Relaxed structures from a DFT study of O on As's site at the Al core of the 30° Shockley partial in AlAs (F-43m)

They can include metastable forms and reference structures, such as a clean host or a free molecule. Learned potentials proposed many of the starting structures, and made any amorphous part.

The defect in the dipole's cell (Al288As287O, charge +1), relaxed in r2SCAN:
576
Lattice="21.4726 -19.6914 0.9582 20.3661 19.6914 -0.876 0 0 16.0645" pbc="T T T"
As 12.512 9.412 -0.375
Al 14.852 10.219 -0.252
Al 28.77 10.242 -0.31
As 17.223 6.14 -0.204
As 24.196 6.133 -0.177
Al 19.548 6.95 -0.172
Al 26.504 6.951 -0.238
As 19.517 9.408 -0.186
As 26.469 9.406 -0.235
Al 21.837 10.222 -0.181
As 14.879 12.682 -0.224
Al 17.21 13.505 -0.153
Al 24.149 13.498 -0.175
Al 17.296 3.686 -0.137
Al 24.275 3.678 -0.116
As 21.835 12.682 -0.145
As 17.27 15.968 -0.063
As 24.167 15.957 -0.098
Al 15.242 0.418 0.039
Al 22.078 0.401 0.029
Al 19.602 16.805 -0.04
As 12.995 -0.457 0.128
Al 26.92 -2.859 0.228
Al 13.018 -2.919 0.282
As 29.339 -6.961 0.385
As 31.698 -3.62 0.384
Al 10.745 -6.3 0.467
Al 31.669 -6.107 0.479
As 10.779 -3.89 0.473
As 8.403 -7.01 0.596
Al 6.099 -2.902 0.713
Al 34.048 -2.846 0.838
As 6.141 -0.428 0.852
Al 3.899 0.441 0.959
As 41.255 -0.42 1.064
Al 38.954 0.412 1.129
As 34.204 -0.404 1.243
As 4.217 2.885 1.206
Al 6.582 3.684 1.273
As 32.226 3.013 1.449
As 6.644 6.144 1.373
Al 34.525 3.751 1.482
As 34.578 6.203 1.505
Al 8.993 6.929 1.555
Al 29.975 6.976 1.634
Al 11.344 10.254 1.611
As 11.439 2.82 1.667
As 13.709 6.136 1.711
As 29.953 9.428 1.66
As 9.593 -0.61 1.759
Al 13.767 3.678 1.786
Al 27.813 3.685 1.771
As 20.717 6.132 1.844
As 27.681 6.138 1.753
Al 16.043 6.949 1.792
Al 23.034 6.947 1.832
As 16.025 9.409 1.77
As 22.998 9.404 1.823
Al 18.353 10.225 1.822
Al 25.311 10.217 1.783
As 25.301 12.674 1.816
As 30.1 -0.439 1.925
As 18.472 2.862 1.894
As 25.49 2.864 1.868
Al 20.793 3.676 1.906
As 18.365 12.687 1.858
Al 20.688 13.507 1.874
Al 23.054 16.803 1.938
As 23.273 -0.417 2.036
Al 25.578 0.407 2.002
As 20.734 15.969 1.96
As 16.313 -0.412 2.101
Al 11.785 0.406 2.056
Al 18.618 0.41 2.055
As 18.672 -16.811 2.168
Al 21.014 -15.989 2.152
As 21.12 -13.531 2.243
As 21.088 -3.689 2.18
Al 16.444 -2.869 2.21
Al 23.406 -2.873 2.183
Al 16.516 -12.683 2.311
Al 23.449 -12.713 2.253
As 23.481 -10.251 2.281
As 16.53 -10.229 2.333
Al 18.844 -9.418 2.287
Al 25.811 -9.438 2.325
As 18.826 -6.96 2.268
As 25.809 -6.975 2.297
Al 21.143 -6.146 2.251
As 14.143 -3.702 2.309
As 28.101 -3.696 2.274
Al 30.422 -2.846 2.312
Al 32.22 0.7 2.268
Al 14.184 -6.16 2.351
Al 28.137 -6.157 2.368
Al 9.563 -3.011 2.399
As 30.491 -10.284 2.469
Al 11.895 -9.44 2.469
As 11.881 -6.995 2.499
As 32.84 -6.958 2.517
Al 7.241 -6.205 2.616
Al 35.184 -6.173 2.732
As 7.253 -3.754 2.672
Al 7.491 0.415 2.739
As 35.241 -3.711 2.824
Al 37.592 -2.892 2.914
As 2.826 -0.423 2.975
Al 0.532 0.419 3.033
As 37.809 -0.436 3.119
Al 35.512 0.368 3.224
As 7.806 2.824 3.268
As 35.64 2.853 3.447
Al 33.438 7.003 3.536
Al 10.181 3.589 3.607
Al 31.158 3.797 3.589
As 10.176 6.073 3.592
As 31.119 6.233 3.64
As 12.512 9.41 3.643
Al 12.509 6.934 3.696
Al 28.792 10.23 3.689
As 28.909 2.849 3.802
As 14.954 2.858 3.834
As 17.22 6.131 3.815
As 24.21 6.131 3.833
Al 19.548 6.946 3.847
Al 26.52 6.949 3.774
As 19.521 9.406 3.831
As 26.483 9.406 3.775
Al 14.848 10.226 3.766
Al 21.842 10.223 3.837
As 14.868 12.693 3.795
Al 24.165 13.506 3.841
As 21.987 2.86 3.914
Al 17.291 3.673 3.886
Al 24.303 3.675 3.879
As 21.848 12.686 3.871
Al 17.202 13.505 3.869
As 24.214 15.972 3.917
As 26.698 -0.428 4.044
Al 22.11 0.405 4.035
Al 28.997 0.374 3.961
As 17.254 15.966 3.965
Al 19.585 16.801 3.982
As 19.81 -0.416 4.054
Al 15.09 0.41 4.078
As 22.178 -16.809 4.156
Al 17.575 -15.992 4.228
Al 24.52 -15.986 4.174
As 17.615 -3.691 4.214
As 24.579 -3.7 4.213
Al 19.922 -2.871 4.18
Al 26.899 -2.875 4.248
As 12.751 -0.425 4.191
As 17.658 -13.528 4.3
As 24.61 -13.526 4.264
Al 19.973 -12.705 4.262
Al 26.947 -12.714 4.329
As 19.997 -10.244 4.291
As 26.988 -10.248 4.346
Al 22.318 -9.428 4.287
As 15.358 -6.968 4.343
As 22.306 -6.968 4.267
Al 24.631 -6.158 4.291
Al 17.667 -6.147 4.278
Al 12.959 -2.879 4.302
As 13.073 -10.248 4.441
Al 15.378 -9.421 4.353
As 29.342 -6.955 4.399
As 31.706 -3.599 4.383
Al 29.325 -9.433 4.452
Al 10.69 -6.143 4.491
Al 31.672 -6.091 4.489
As 10.646 -3.653 4.503
As 8.401 -7.005 4.604
Al 6.171 -2.901 4.726
Al 34.079 -2.858 4.83
As 6.423 -0.433 4.82
Al 4.079 0.412 4.946
Al 32.283 0.707 4.872
As 41.201 -0.426 5.098
Al 38.908 0.413 5.168
As 4.237 2.871 5.213
As 34.398 -0.443 5.256
Al 6.593 3.674 5.272
As 6.651 6.138 5.378
Al 34.558 3.767 5.481
As 34.595 6.212 5.529
As 32.267 3.03 5.645
Al 8.996 6.93 5.564
Al 11.343 10.26 5.625
As 11.395 2.789 5.706
As 13.696 6.117 5.73
Al 29.964 7.003 5.671
As 29.948 9.447 5.689
Al 13.743 3.652 5.811
Al 27.745 3.684 5.81
As 27.676 6.14 5.778
Al 16.034 6.94 5.807
Al 23.045 6.939 5.847
As 16.021 9.402 5.781
As 23.003 9.396 5.839
Al 18.351 10.221 5.836
Al 25.318 10.205 5.798
As 25.299 12.661 5.836
As 18.492 2.863 5.907
As 25.445 2.856 5.906
Al 20.818 3.674 5.921
As 20.726 6.13 5.859
As 18.366 12.683 5.87
Al 20.69 13.506 5.886
Al 23.059 16.808 5.939
As 30.294 -0.359 5.955
Al 18.636 0.41 6.039
Al 25.545 0.399 6.035
As 20.74 15.969 5.968
As 16.336 -0.417 6.055
As 23.248 -0.424 6.068
As 18.72 -16.815 6.226
Al 21.042 -15.985 6.188
As 21.083 -3.691 6.204
Al 16.445 -2.872 6.209
Al 23.399 -2.878 6.203
As 21.126 -13.525 6.263
Al 16.533 -12.677 6.324
Al 23.45 -12.701 6.272
As 23.487 -10.241 6.299
Al 18.847 -9.415 6.305
Al 25.817 -9.427 6.344
As 18.824 -6.958 6.291
As 25.82 -6.963 6.313
Al 21.141 -6.148 6.27
As 14.146 -3.709 6.286
As 28.127 -3.671 6.283
Al 30.451 -2.795 6.312
Al 11.656 0.391 6.273
As 16.534 -10.224 6.354
Al 11.899 -9.45 6.447
As 11.886 -7.004 6.443
Al 14.189 -6.165 6.35
Al 28.15 -6.138 6.381
As 30.492 -10.283 6.482
As 32.835 -6.951 6.531
Al 7.242 -6.23 6.641
Al 9.535 -3.01 6.635
As 7.233 -3.781 6.724
Al 35.176 -6.163 6.755
As 35.221 -3.696 6.859
Al 37.573 -2.882 6.939
As 2.855 -0.415 6.923
Al 0.556 0.421 7.006
Al 7.36 0.44 6.961
As 37.751 -0.421 7.175
As 9.536 -0.603 7.257
Al 35.457 0.44 7.291
As 7.768 2.86 7.303
As 35.643 2.897 7.482
Al 10.159 3.608 7.635
As 10.168 6.086 7.61
Al 33.437 7.018 7.555
Al 31.135 3.788 7.705
As 31.124 6.226 7.67
Al 12.506 6.938 7.71
As 12.511 9.414 7.656
Al 28.785 10.215 7.722
As 14.976 2.86 7.844
As 28.885 2.884 7.839
As 17.226 6.139 7.827
Al 26.519 6.936 7.803
As 19.519 9.407 7.846
As 26.478 9.392 7.8
Al 14.85 10.223 7.778
Al 21.84 10.22 7.849
As 14.877 12.688 7.802
Al 29.043 0.436 7.909
As 21.99 2.858 7.949
Al 17.301 3.685 7.893
Al 24.312 3.671 7.93
As 24.208 6.125 7.86
Al 19.552 6.949 7.859
As 21.837 12.679 7.886
Al 17.209 13.507 7.88
Al 24.151 13.495 7.854
As 24.168 15.955 7.933
As 26.747 -0.415 8.036
As 17.268 15.97 7.972
Al 19.6 16.807 7.993
As 19.775 -0.412 8.081
Al 15.243 0.417 8.071
Al 22.086 0.401 8.064
As 22.191 -16.81 8.191
Al 24.532 -15.988 8.19
As 17.597 -3.684 8.233
As 24.59 -3.692 8.228
Al 19.91 -2.868 8.198
As 12.996 -0.458 8.159
Al 17.589 -15.983 8.26
As 17.662 -13.521 8.32
As 24.615 -13.528 8.275
Al 19.977 -12.701 8.282
Al 26.954 -12.723 8.341
As 20.003 -10.241 8.308
Al 22.323 -9.425 8.305
As 22.313 -6.965 8.283
Al 24.637 -6.152 8.306
Al 17.656 -6.142 8.297
Al 13.018 -2.921 8.313
Al 26.912 -2.867 8.253
As 26.989 -10.255 8.362
Al 15.368 -9.413 8.369
As 15.342 -6.958 8.362
As 29.338 -6.958 8.415
As 31.685 -3.603 8.399
As 13.054 -10.221 8.459
Al 29.324 -9.436 8.467
Al 10.746 -6.305 8.496
Al 31.666 -6.093 8.506
As 10.78 -3.893 8.503
As 8.409 -7.03 8.627
Al 6.101 -2.904 8.742
Al 34.031 -2.829 8.856
As 6.142 -0.43 8.884
Al 3.901 0.442 8.992
As 41.256 -0.418 9.101
Al 38.956 0.419 9.163
As 4.219 2.886 9.241
As 34.2 -0.372 9.256
Al 6.583 3.684 9.306
As 6.645 6.145 9.406
Al 34.548 3.761 9.523
As 34.582 6.211 9.551
Al 8.993 6.93 9.587
Al 11.344 10.256 9.641
As 11.44 2.82 9.696
As 13.709 6.137 9.74
Al 29.977 6.979 9.71
As 29.954 9.43 9.722
As 9.594 -0.611 9.789
As 32.227 3.115 9.795
Al 13.767 3.678 9.815
As 27.685 6.138 9.814
Al 16.043 6.95 9.821
As 16.025 9.411 9.798
Al 25.313 10.216 9.812
As 25.302 12.672 9.845
As 18.474 2.862 9.924
Al 20.796 3.676 9.935
Al 27.825 3.687 9.904
As 20.719 6.132 9.875
Al 23.036 6.946 9.863
As 22.999 9.403 9.854
Al 18.353 10.226 9.852
As 18.365 12.688 9.889
Al 20.688 13.508 9.905
As 30.091 -0.421 9.975
Al 25.585 0.405 10.04
As 25.504 2.863 9.955
As 20.734 15.97 9.992
Al 23.055 16.802 9.969
As 16.313 -0.412 10.134
As 23.278 -0.417 10.074
Al 11.786 0.406 10.086
Al 18.619 0.41 10.087
Al 21.025 -15.988 10.219
As 21.09 -3.687 10.214
Al 16.444 -2.868 10.243
Al 23.407 -2.873 10.216
Al 32.21 0.738 10.225
As 18.688 -16.81 10.277
As 21.124 -13.529 10.283
Al 16.522 -12.678 10.338
Al 23.452 -12.711 10.29
As 23.484 -10.249 10.316
Al 18.846 -9.416 10.318
As 18.827 -6.959 10.301
As 25.812 -6.972 10.33
Al 21.144 -6.145 10.283
As 14.144 -3.701 10.341
As 28.103 -3.69 10.304
Al 30.425 -2.841 10.339
As 16.532 -10.226 10.364
Al 25.813 -9.435 10.359
Al 14.184 -6.16 10.383
Al 28.14 -6.153 10.399
Al 9.564 -3.012 10.429
As 30.491 -10.282 10.501
Al 11.896 -9.44 10.494
As 11.882 -6.994 10.529
As 32.838 -6.953 10.544
Al 7.243 -6.207 10.64
As 7.254 -3.756 10.7
Al 35.183 -6.171 10.757
As 35.235 -3.705 10.839
Al 7.493 0.414 10.77
Al 37.585 -2.883 10.943
As 2.826 -0.423 11.009
As 37.788 -0.42 11.146
Al 0.533 0.419 11.068
Al 35.495 0.395 11.246
As 7.81 2.824 11.299
As 35.502 2.87 11.58
Al 10.184 3.589 11.638
As 10.178 6.073 11.624
Al 33.428 7.033 11.572
As 31.127 6.225 11.736
Al 12.51 6.934 11.726
As 12.512 9.411 11.673
Al 28.78 10.255 11.725
As 17.218 6.132 11.844
Al 26.51 6.962 11.818
As 26.477 9.417 11.811
Al 14.849 10.226 11.794
As 14.868 12.694 11.821
As 14.951 2.858 11.864
As 29.027 2.87 11.948
Al 17.286 3.675 11.914
Al 24.281 3.68 11.927
As 24.203 6.136 11.871
Al 19.545 6.947 11.876
As 19.519 9.407 11.861
Al 21.84 10.225 11.866
As 21.847 12.687 11.901
Al 17.201 13.51 11.898
Al 24.165 13.508 11.87
As 24.215 15.973 11.947
Al 29 0.393 12.024
As 21.972 2.859 11.952
Al 31.317 3.806 12.024
As 17.249 15.975 11.994
Al 19.583 16.803 12.012
As 19.808 -0.417 12.087
As 26.708 -0.42 12.088
Al 15.089 0.411 12.109
Al 22.107 0.405 12.068
As 22.194 -16.811 12.208
Al 24.532 -15.985 12.215
As 17.615 -3.692 12.247
As 24.584 -3.696 12.248
Al 19.922 -2.872 12.213
As 12.75 -0.423 12.223
Al 17.496 -15.994 12.311
As 17.64 -13.534 12.336
As 24.614 -13.526 12.3
Al 19.964 -12.711 12.298
As 19.991 -10.249 12.325
Al 22.314 -9.43 12.32
As 22.307 -6.969 12.3
Al 24.632 -6.156 12.324
Al 17.667 -6.147 12.311
Al 12.96 -2.877 12.334
Al 26.907 -2.872 12.281
Al 26.95 -12.713 12.363
As 26.989 -10.247 12.38
Al 15.379 -9.418 12.384
As 15.358 -6.967 12.376
As 29.342 -6.954 12.432
As 31.703 -3.603 12.419
As 13.07 -10.228 12.473
Al 29.326 -9.433 12.485
Al 10.69 -6.138 12.52
Al 31.674 -6.102 12.521
As 10.646 -3.649 12.534
As 8.397 -6.987 12.638
Al 6.172 -2.9 12.755
As 6.426 -0.433 12.85
Al 32.272 0.342 12.777
Al 34.087 -2.911 12.866
Al 4.082 0.411 12.977
As 41.189 -0.422 13.129
Al 38.892 0.414 13.199
As 4.249 2.868 13.247
As 34.453 -0.489 13.302
Al 6.602 3.673 13.305
As 6.654 6.137 13.41
Al 34.156 3.766 13.548
As 34.536 6.187 13.565
Al 8.998 6.928 13.596
As 11.395 2.79 13.738
O 32.268 3.51 13.654
Al 29.952 7.057 13.712
As 29.937 9.488 13.727
Al 11.344 10.253 13.657
Al 13.743 3.653 13.842
As 13.696 6.118 13.762
As 27.672 6.152 13.814
Al 16.034 6.941 13.838
As 16.02 9.403 13.812
Al 25.309 10.216 13.83
As 18.477 2.863 13.938
As 25.432 2.86 13.942
Al 27.726 3.691 13.864
As 20.717 6.133 13.89
Al 23.033 6.947 13.878
As 22.996 9.403 13.87
Al 18.35 10.222 13.866
As 18.366 12.684 13.899
As 25.295 12.67 13.868
Al 20.69 13.507 13.917
As 30.296 -0.366 14.025
Al 20.797 3.677 13.95
As 20.74 15.97 13.998
Al 23.06 16.807 13.97
As 16.333 -0.417 14.087
As 23.245 -0.425 14.101
Al 18.632 0.41 14.07
Al 25.539 0.405 14.073
Al 21.031 -15.984 14.221
As 21.082 -3.696 14.236
Al 16.445 -2.872 14.242
Al 23.398 -2.879 14.237
As 18.7 -16.817 14.261
As 21.121 -13.526 14.296
Al 23.448 -12.702 14.305
As 23.485 -10.241 14.331
Al 18.831 -9.431 14.337
As 18.817 -6.971 14.323
As 25.822 -6.961 14.346
Al 21.136 -6.154 14.303
As 14.145 -3.706 14.318
As 28.134 -3.665 14.32
Al 11.657 0.392 14.306
Al 16.499 -12.712 14.355
As 16.512 -10.251 14.386
Al 25.816 -9.427 14.377
Al 14.19 -6.161 14.383
Al 28.154 -6.138 14.417
Al 30.47 -2.827 14.376
As 30.492 -10.285 14.515
Al 11.896 -9.434 14.48
As 11.885 -6.992 14.476
As 32.836 -6.958 14.564
Al 7.237 -6.217 14.674
Al 9.536 -3.007 14.668
Al 35.181 -6.181 14.79
As 7.231 -3.77 14.756
As 35.226 -3.719 14.901
Al 37.57 -2.882 14.973
As 2.854 -0.416 14.953
Al 0.554 0.419 15.034
Al 7.36 0.439 14.993
As 37.733 -0.414 15.207
As 9.537 -0.602 15.291
As 7.771 2.859 15.337
Al 31.331 3.778 15.338
Al 35.434 0.434 15.372
As 35.485 2.903 15.431
As 10.169 6.085 15.643
As 31.141 6.201 15.65
Al 33.428 7.05 15.588
Al 10.161 3.607 15.669
Al 12.507 6.937 15.744
As 29.02 2.912 15.779
As 14.973 2.86 15.878
Al 29.045 0.463 15.98
As 21.964 2.857 15.973
As 19.77 -0.414 16.111
As 26.754 -0.402 16.063
As 22.198 -16.813 16.209
Al 17.491 -15.985 16.239
Al 24.537 -15.988 16.217
Al 19.908 -2.869 16.229
As 17.639 -13.53 16.349
As 24.615 -13.529 16.305
Al 19.963 -12.71 16.31
As 19.993 -10.248 16.339
Al 22.316 -9.428 16.336
As 22.312 -6.967 16.315
Al 17.656 -6.143 16.328
Al 24.637 -6.15 16.339
As 17.596 -3.686 16.264
As 24.595 -3.687 16.26
Al 26.954 -12.724 16.372
As 26.989 -10.256 16.393
Al 15.369 -9.412 16.402
As 15.343 -6.957 16.394
As 13.052 -10.199 16.493
Al 29.324 -9.44 16.5
